{"formula": "Ni2AgSn4", "sg": "R-3m", "xc": "DFT-r2SCAN", "bulk modulus [GPa]": 91}
{"formula": "N1 Zr2", "sg": "#141", "xc": "DFT-r2SCAN", "mean Bader charge (Zr) [e]": 1.04, "mean Bader charge (N) [e]": -2.09}
{"formula": "Gd1 Mg1 Pd1", "sg": "#189", "xc": "DFT-r2SCAN", "magnetisation [T]": 1.34, "spin polarisation at Fermi level [%]": 19}
{"formula": "Na2 Se3 Sn1", "sg": "#14", "xc": "r2SCAN+rVV10", "mean Bader charge (Na) [e]": 0.86, "mean Bader charge (Sn) [e]": 1.26, "mean Bader charge (Se) [e]": -1.00}